DFT results

crystal  symmetry  case  functional  remark  result
α-cristobalite SiO2(101) with 4.9 single silanols per nm²  -  reaction O-H* + Ge(OMe)4 → O-Ge(OMe)3* + MeOH (first ligand exchange), 1.63 nm² cell  r2SCAN+rVV10  charges from the smooth valence density  Bader charge of the reacting H atom at the transition state 0.65 e; Bader charge of the reacting Ge atom at the transition state 2.46 e
m-HfO₂  -  carbon atom occupying an oxygen lattice site neighboring a tungsten atom occupying a hafnium lattice site, charge -1, spin 1/2, on the O site with 4 Hf at a mean 2.20 Å, about C1 symmetry, nucleus: C with 1 W at 1.85 Å and 3 Hf at 2.26 to 2.32 Å, part of the defect, 1.85 Å from the atom with the most spin  r2SCAN on HSE06 geometries  -  net spin on the atom (in its Voronoi cell) -0.050 electrons
diamond cubic Si  Fd3̄m  indium on a lattice site neighboring indium on a lattice site, ground-state configuration in each charge state  hybrid DFT (HSE06)  -  lowest principal value of the elastic dipole (positive if it expands the crystal) (charge 0) 3.9 eV; middle principal value of the elastic dipole (positive if it expands the crystal) (charge 0) 19.2 eV; highest principal value of the elastic dipole (positive if it expands the crystal) (charge 0) 19.2 eV